According to r2SCAN, Fe3Co4Ge (P4/mmm) has a worst-axis ρ_0λ of 14.0 ×10⁻¹⁶ Ω m² and a spin polarization P of the electric current of 89 %.

At the r2SCAN level, HfZrSnN (P-6m2) shows a worst-axis ρ_0λ of 32.4 ×10⁻¹⁶ Ω m².